At the r2SCAN with HSE06's shift level, a-Hf$_{0.86}$Zr$_{0.14}$O$_{1.825}$N$_{0.117}$ (remark: a learned potential made the glass) shows a computed optical band gap (Tauc) of 4.561 eV and a refractive index at 633 nm of 2.156.

According to r2SCAN with HSE06's shift, a-Ge$_{38}$Ga$_{30}$Te$_{32}$ (remark: a learned potential made the glass; this method failed a lab check: Tauc gap, between like materials) has a computed optical band gap (Tauc) of 0.647 eV.

At the r2SCAN with HSE06's shift level, amorphous Ge36As21Te27S16 (remark: a learned potential made the glass; this method failed a lab check: Tauc gap, between like materials) shows a computed optical band gap (Tauc) of 0.685 eV.

At the r2SCAN with HSE06's shift level, a-Sb$_{24}$Si$_{13}$Te$_{63}$ (remark: a learned potential made the glass; this method failed a lab check: Tauc gap, between like materials) shows a computed optical band gap (Tauc) of 0.964 eV.

According to r2SCAN with HSE06's shift, amorphous 42.4ZrO$_2$-40TiO$_2$-17.6Al$_2$O$_3$ (mol%) (remark: a learned potential made the glass) has a computed optical band gap (Tauc) of 4.471 eV and a refractive index at 633 nm of 2.121.

According to r2SCAN with HSE06's shift, amorphous 78.8TiO$_2$-17.6ZnO-3.6Ta$_2$O$_5$ (mol%) (remark: a learned potential made the glass) has a computed optical band gap (Tauc) of 4.039 eV and a refractive index at 633 nm of 2.368.

At the r2SCAN with HSE06's shift level, a-Ge$_{49}$Si$_8$Te$_{29}$Se$_{14}$ (remark: a learned potential made the glass; this method failed a lab check: Tauc gap, between like materials) shows a computed optical band gap (Tauc) of 0.518 eV.

At the r2SCAN with HSE06's shift level, amorphous 50SiO$_2$-13.6La$_2$O$_3$-19.3TiO$_2$-17TeO$_2$ (mol%) (remark: a learned potential made the glass) shows a computed optical band gap (Tauc) of 4.204 eV and a refractive index at 633 nm of 1.876.

At the r2SCAN with HSE06's shift level, amorphous 37B$_2$O$_3$-63SiO$_2$ (mol%) (remark: a learned potential made the glass) shows a computed optical band gap (Tauc) of 8.200 eV and a refractive index at 633 nm of 1.443.

At the r2SCAN with HSE06's shift level, amorphous B58Si42 oxynitride with 28% N (remark: a learned potential made the glass) shows a computed optical band gap (Tauc) of 5.352 eV and a refractive index at 633 nm of 1.575.

According to r2SCAN with HSE06's shift, a-Ge$_{13}$Te$_{69}$Se$_{18}$ (remark: a learned potential made the glass; this method failed a lab check: Tauc gap, between like materials) has a computed optical band gap (Tauc) of 0.580 eV.

According to r2SCAN with HSE06's shift, amorphous Ta67Ti13Ge12Hf8 oxide (remark: a learned potential made the glass) has a computed optical band gap (Tauc) of 4.533 eV and a refractive index at 633 nm of 2.127.

At the r2SCAN with HSE06's shift level, a-Al$_{0.68}$Mg$_{0.32}$O$_{1.025}$N$_{0.21}$ (remark: a learned potential made the glass) shows a computed optical band gap (Tauc) of 4.321 eV and a refractive index at 633 nm of 1.729.

According to r2SCAN with HSE06's shift, amorphous Ti54Bi30Ga16 oxide (remark: a learned potential made the glass) has a computed optical band gap (Tauc) of 3.733 eV and a refractive index at 633 nm of 2.350.

At the r2SCAN with HSE06's shift level, amorphous Ta43Hf32Zr25 oxide (remark: a learned potential made the glass) shows a computed optical band gap (Tauc) of 4.778 eV and a refractive index at 633 nm of 2.132.

At the r2SCAN with HSE06's shift level, a-Si$_{0.89}$Sr$_{0.11}$O$_{0.532}$N$_{0.905}$ (remark: a learned potential made the glass) shows a computed optical band gap (Tauc) of 4.726 eV and a refractive index at 633 nm of 1.858.